Computed values

crystal & symmetry & theory & result \\
\hline
Sc4NiGe8 & Pmm2 & DFT-r2SCAN & EFG V$_{zz}$ (Ni) 0.83 ×10²¹ V/m²; Ni-site field-gradient asymmetry parameter 0.26; magnitude of e²qQ/h at the Ni site 3.27 MHz; highest nuclear quadrupole resonance frequency of nickel 1.65 MHz \\
AlLa$_{3}$S$_{6}$ & Cmc2$_{1}$ & r²SCAN+rVV10 & m$_{e}$* along a 0.54 m_e; m$_{e}$*[010] 2.0 m_e; electron mass parallel to the c-axis 3.7 m_e \\